crystal & case & method & calculated band gap [eV] \\
\hline
H2CoO2 & sheet, spins up-up-down & rev-vdW-DF2 & 0.00 \\